Calculated properties

ωB97M-V//ωB97X-D3(BJ) gives the gas-phase ligand exchange Ti(CH3)Cl3 + BCl3 → TiCl4 + BCl2CH3 an Eckart transmission coefficient for the highest-energy transition state at 100 °C of 1, an Eckart transmission coefficient for the highest-energy transition state at 200 °C of 1, an Eckart transmission coefficient for the highest-energy transition state at 300 °C of 1 and an Eckart transmission coefficient for the highest-energy transition state at 400 °C of 1.
PBEsol gives K substituting for Si (K_Si) in beta-Si3N4 (P6_3/m, No. 176) (relaxed off-site K, interstitial–vacancy-like configuration, defect charge -3) (remark: its small supercell probably lowers the symmetry; rough, as a distortion around the defect is nearly unstable) a k_stretch(K–N) for the N closest to K among those adjacent to it or to its initial site of 4.1 eV/Å², a K–N bond-stretching force constant k (2nd closest N among the neighbours of K and of its original site) of 2.6 eV/Å², a stretching constant k(K–N) for the 3rd–4th nearest N among atoms neighboring K or its starting site of 1.4 eV/Å² and a longitudinal spring constant between potassium and its 5th nearest nitrogen atom among the neighbors of its relaxed and initial positions of -0.1 eV/Å².
HSE06 (relaxed in HSE06) predicts that nitrogen substituting for oxygen in amorphous indium gallium oxide with In:Ga = 1:5 (at an O position whose bonds measured 1.86 and 1.89 Å to Ga and 2.08 Å to In before the defect was introduced) (remark: a learned potential made the glass; not checked against measurements, and a related check on crystals missed; the RPA puts such levels lower in energy; one site in one model; includes a lasting rearrangement of the glass) has a (+/-) CTL below the CBM of 1.63 eV.
optB88-vdW//rev-vdW-DF2 gives the reaction CH3OH* → CH2OH* + H* on Mo(110) precovered with 2.3 (EtCp) per nm² (1.75 nm² cell) (remark: the same calculation in rev-vdW-DF2 missed its lab check on clean surfaces' barriers; it binds differently on the clean surface; the clean surface's cell may differ in width) a ΔETS relative to the clean surface (gas-phase reference for both) of 0.35 eV.